At the HSE06 level, the (10-11) surface of hexagonal diamond Si (P63/mmc) (7.3 Å film, hydrogen-capped) shows a nucleus-to-nucleus film thickness excluding hydrogen atoms of 6.431 Å and a minimum pair distance r_min (H atoms omitted) of 2.319 Å. At the r²SCAN level, the (111) facet of cubic diamond (carbon) (6.2-Å-thick slab passivated with hydrogen) shows a nucleus-to-nucleus film thickness excluding hydrogen atoms of 4.588 Å and a minimum pair distance r_min (H atoms omitted) of 1.534 Å.